Computed values

Compound & Symmetry & Case & Method & Remark & Hole eff. mass (directional harmonic avg.) [mₑ] \\
\hline
HfSnS4 & Pc & - & DFT (PBEsol) & doubtful: the gap is so narrow that the bands may be inverted & 0.542 \\
CdI2-type vanadium(II) chloride & - & - & LDA (VWN) & not the ground state; doubtful & 5.432 \\
Pb4SSe2Te & Pm & - & r²SCAN+rVV10 & - & 0.197 \\
CdMg4O5 & I-4m2 & -1.6% biaxial strain in the (001) plane & DFT (PBEsol) & doubtful & 1.411 \\